Simulation summary

Task: estimate the harmonic transition-state theory on RPBE//rev-vdW-DF2 result for the loss of one H atom from adsorbed CHOH to the N/Ti-terminated TiN(100) surface, leaving COH* and H*.
Answer: 200 °C forward rate constant, log10(k/s⁻¹) 2.0, 300 °C forward rate constant, log10(k/s⁻¹) 4.0, 400 °C forward rate constant, log10(k/s⁻¹) 5.5 and log10 k_b (s⁻¹ per site, unit coverages) at 300 °C 10.5

Q: What does one-shot HSE06 on r2SCAN+rVV10 orbitals and geometries give for a free-standing (110) film of 4 cation layers cut from non-polar orthorhombic (Pbcn) HfO2 (indexed on a 4.9 × 5.7 × 5.2 Å cell, with 2 H2O taken up on each face per 39 Å² cell) (remark: this method missed its lab check; sensitive to the arrangement of H; the k-mesh can miss a band edge)?
A: The IE from the bulk valence band edge (two-face mean) is 8.14 eV.

Q: What does HSE06-D3(BJ)//r2SCAN+rVV10 give for the reaction HCl(g) → Cl* + H* (dissociative adsorption) at the two atoms of one dimer (bare As and bare As) on pristine GaAs(001) c(4×4)β (dimer in the middle position of its block, in-plane cell area 1.28 nm²) (remark: r2SCAN+rVV10 missed its lab check on barriers)?
A: The activation barrier from the adsorbed state is 0.96 eV, the ΔE_TS with reactants at infinite separation as reference is 0.73 eV, the reverse barrier is 0.19 eV and the ΔE‡_overall, largest rise from any state to a subsequent one is 0.96 eV.

Q: What does transition-state theory on optB88-vdW//r2SCAN+rVV10 give for MoF6 adsorbed on a full inhibitor layer of butanethiol (bound by BuSH → C4H9* + S* + ½ H2; 2.7 per nm²), less one molecule per cell, on clean tungsten (110) surface (simulation cell cross-section 1.48 nm²) (remark: not checked against measurements; with estimated vibrations)?
A: The Arrhenius activation energy of molecular desorption at 400 °C is 2.92 eV, the log10 k_des (k_des in s⁻¹) for desorption of the intact molecule at 250 °C is -11.6, the log10 k_des (k_des in s⁻¹) for desorption of the intact molecule at 400 °C is -5.3 and the log10 k_des (k_des in s⁻¹) for desorption of the intact molecule at 550 °C is -1.4.

Q: What does rev-vdW-DF2 give for CH3CCHC adsorbed on IrAl(110) exposing both Al and Ir atoms (remark: this method missed its lab check)?
A: The formation energy referenced to gas-phase CH4 and H2 is 4.66 eV.

Task: estimate the GGA-PBEsol result for polar orthorhombic (Pca21) Hf0.5Zr0.5O2 with La on 12.5% of the cation sites and F on 6.25% of the anion sites (stress-free, one quasi-random Hf14Zr14La4O60F4 cell) (remark: not checked against measurements).
Answer: lattice constant a 5.316 Å, b-axis lattice constant 5.116 Å and lattice constant c 5.161 Å

Task: estimate the RPBE//rev-vdW-DF2 result for SiH2 adsorbed on Ni/Si-terminated NiSi(111) (remark: the same calculation in rev-vdW-DF2 missed its lab check).
Answer: formation energy referenced to gas-phase SiH4 and H2 -0.40 eV

Q: What does ωB97M-V//ωB97X-D3(BJ) give for gaseous Zr(NH2)2(NMe2)2 (name: diamidobis(dimethylamido)zirconium) (remark: more diffuse functions might bind the anion more; the ion is at best metastable)?
A: The Zr 4d character of the excess-electron orbital in the relaxed anion is 68 %, the Zr 5s character of the excess-electron orbital in the relaxed anion is 17 %, the share of the attached electron's orbital in the relaxed anion not accounted for by the isolated atoms' occupied shells is 5 % and the r.m.s. radius of the attached electron's orbital in the geometry-optimised anion is 2.1 Å.

Q: What does RPBE on r2SCAN+rVV10 geometries give for single Al atom on freestanding 1H-WSe2 monolayer with one Se vacancy in the top Se layer (remark: the same calculation in r2SCAN+rVV10 missed its lab check)?
A: The binding energy at the global-minimum site with respect to the free atom, positive if bound is 1.96 eV, the saddle-point energy for passing through, measured from the free-atom limit is 1.28 eV, the energy relative to an adatom on the pristine sheet at its deepest site is -1.58 eV and the energy relative to an adatom on the pristine sheet at the transition state for passing through is 1.66 eV.

Q: What does r²SCAN give for 4H-SiC (P63mc) with Ga on 2.78% of the Si sites (1.3×10²¹ cm⁻³) (periodic array of neutral dopants, site beside 4 C (hexagonal), at the undoped r2SCAN lattice, a competing form, moved to the site beside 4 C (quasi-cubic), site symmetry 3m) (remark: not checked against measurements)?
A: The relative energy ΔE with respect to the lowest-energy configuration of site symmetry 3m is 0.05 eV, the average Ga nearest-neighbor distance is 1.996 Å, the min. NN distance of Ga is 1.980 Å, the maximum Ga–ligand bond length is 2.001 Å and the Ga off-centering distance is 0.02 Å.

Q: What does optB88-vdW on rev-vdW-DF2 geometries give for an ordered monolayer of the silanetriol C2H8O3Si (O-H* + R-Si(OH)3 → O-Si(OH)2R* + H2O, R = ethyl) on silanol-terminated (101) alpha-cristobalite SiO2 with 4.9 Q³ Si-OH sites per nm² (4.9 × 10¹⁴ molecules/cm², 2 per cell) (remark: not checked against measurements; the silanes aren't cross-linked)?
A: The average reaction energy per adsorbate (uncoated surface and gas as reference, negative = favourable) is -0.99 eV.

Task: estimate the RPBE on rescaled rev-vdW-DF2 geometries result for ruthenium replacing one molybdenum atom 2.4 Å beneath the silicon-terminated (10-11) face of hexagonal MoSi2 (remark: the same calculation in rev-vdW-DF2 missed its lab check on pure metals).
Answer: formation energy of substitutional Ru on the Mo site (referenced to the elemental solids) -0.31 eV and impurity segregation energy, E(this site) − E(same site type 4.6 Å deep) -0.46 eV